{"compound": "Cu2O(100) slab with 5.6 bridge-bonded OH per nm² (native Cu oxide model)", "system": "butanal adsorbed, 1.43 nm² supercell", "method": "r²SCAN+rVV10", "remark": "not checked against measurements", "energy of molecular adsorption, with negative values meaning bound [eV]": -0.75}
{"compound": "rearranged model of amorphous InGaZnO4 with OH termination in which bromine replaces 6.9 OH groups per square nanometer", "system": "removal of one surface atom as ZnBr2(g), 1.16 nm² surface cell", "method": "rev-vdW-DF2//r²SCAN+rVV10", "remark": "not checked against measurements; a rebuilt layer, which a real surface needn't reach; an upper bound; one patch of a glass that a learned potential made", "energy of removal at the most favourable site found, using surface ligands where any are needed [eV]": 2.15}